First-principles data

With hybrid DFT (HSE06), we obtain for SnGe₃S₂TeSe in Cm (at 1.5 GPa) a calculated E_g (direct) of 0.230 eV.
With HSEsol, we obtain for C₁₈H₁₄O₂Se₂ in P1̄ (at 2 GPa) a calculated E_g (direct) of 1.341 eV.
With TASK, we obtain for C₂H₈N₂ in P2₁/c a calculated E_g (direct) of 6.495 eV.
Calculations on Sr₃Ta₂O₈ in R3̄m (-1% uniaxial strain along [1-100]) with HSE06@PBE (remark: doubtful: the cells may differ in a second way, such as a distortion that only some of them made, so their differences needn't come from the stated change) yield a calculated E_g (direct) of 5.747 eV.
Calculations on Ga4TaNb3O16 in C2 (-1.2% uniaxial strain along [001]) with SCAN yield a calculated E_g (direct) of 3.840 eV.
Calculations on c-titanium(IV) sulfide (+3.38% shear strain between [001] and [110]) with HSE12s yield a calculated E_g (direct) of 0.185 eV.
With DFT (r2SCAN), we obtain for a nanosheet of platinum(IV) oxide (PtO₂) a calculated E_g (direct) of 2.516 eV.
Calculations on AlAu3O6 in C2/m (+1% uniaxial strain along [010], other dimensions held) with DD-r²SCANH yield a calculated E_g (direct) of 2.615 eV.
Calculations on NaF5 in I41/amd (at 10 GPa) with GW (G0W0@r²SCAN) yield a calculated E_g (direct) of 2.111 eV and a median of the optical transition energies of 2.443 eV.
Calculations on C₂P₂Te₃ in Pnma with r²SCAN0 yield a calculated E_g (direct) of 1.274 eV.
With RS-DDH, we obtain for Li₂TiBr₆ in P3̄1m a calculated E_g (direct) of 2.995 eV.
With GW (G0W0@r²SCAN), we obtain for C₁₃H₁₁Br₂N₂Sb in Cm (-0.8% biaxial strain in the (001) plane) a calculated E_g (direct) of 4.288 eV.
Calculations on Ca3WO6 in P21/c (+2.4% uniaxial strain along [100]) with LC-ωPBE yield a calculated E_g (direct) of 10.26 eV and a median of the optical transition energies of 15.74 eV.
Calculations on Na3YCl6 in R-3 with DD-RSH-CAM yield a calculated E_g (direct) of 8.993 eV.
Calculations on NaBiW2S8 in C2/m with sX-LDA yield a calculated E_g (direct) of 0.789 eV.
Calculations on Au₂Se in Pn3̄m with hybrid DFT (HSE06) yield a calculated E_g (direct) of 2.737 eV, an orientationally averaged effective hole mass (harmonic average) of 0.692 mₑ, a polycrystalline shear modulus in the Voigt-Reuss-Hill approximation of 4.79 GPa, an isotropic Young's modulus in the Voigt–Reuss–Hill (VRH) scheme of 13.99 GPa, an elastic constant C11 of 63.72 GPa and an elastic constant C12 of 56.83 GPa.
With HSE06+D3, we obtain for gold trichloride (AuCl₃) in P2₁/c (-1.5% uniaxial strain along [100], other dimensions held) a calculated E_g (direct) of 2.701 eV, a strain-induced change in total energy of 0.528 meV atom⁻¹ and an axial stress under uniaxial loading (tensile positive) of -0.230 GPa.
With hybrid DFT (HSE06), we obtain for Na₂Cd₂AsP in P4̄m2 a calculated E_g (direct) of 0.540 eV and an orientationally averaged effective hole mass (harmonic average) of 0.112 mₑ.
Calculations on Bi₂RuTiO₆ in R3̄m (at 4.5 GPa) with HSEsol yield a calculated E_g (direct) of 0.644 eV.
Calculations on Be₂AlGaSi₂P₆ in P1 with hybrid DFT (HSE06) yield a calculated E_g (direct) of 2.718 eV and an orientationally averaged effective hole mass (harmonic average) of 0.376 mₑ.
Calculations on lanthanum zirconate pyrochlore with M05 yield a calculated E_g (direct) of 6.830 eV.
With vdW-DF3-opt1, we obtain for In₃Al₃P₂As₄ in P3m1 (+0.75% biaxial strain in the (0001) plane) a calculated E_g (direct) of 0.423 eV.
With r²SCANh, we obtain for ilmenite-type CuVO₃ in R3̄ (+1.5% uniaxial strain along [0001]) a calculated E_g (direct) of 1.312 eV.
Calculations on C₁₈H₁₂Br₄ in P1̄ (+2.4% biaxial strain in the (001) plane) with HSE06+D3 yield a calculated E_g (direct) of 2.264 eV.